DFT results

crystal; symmetry; functional; heat of formation [eV/atom]
CoBaLi2O4; I-42m; r2SCAN+U; -1.94